Computed values

1. Mg-doped rutile TiO2 with 1 Mg replacing Ti and 1 O vacancy per 8 formula units, most stable configuration found, (110)-oriented film coherently strained on IrO2, Cm symmetry: GGA-PBEsol (remark: not checked against measurements; for one orientation of the dopants; the film keeps a shear from its dopants' order; its symmetry isn't settled) in-plane strain ε_a imposed through the basal lattice constant (tensile > 0) -2.97 %, ε_in-plane imposed through lattice constant c (tensile strain positive) 6.09 %
2. rutile TiO2 with 2 Ga for Ti and 1 O vacancy in 8 formula units, lowest arrangement found, (110) film clamped to the lattice of MoO2, space group P1: LDA (remark: not checked against measurements; for one orientation of the dopants; the film keeps a shear from its dopants' order) in-plane strain ε_a imposed through the basal lattice constant (tensile > 0) 5.82 %, ε_in-plane imposed through lattice constant c (tensile strain positive) -6.38 %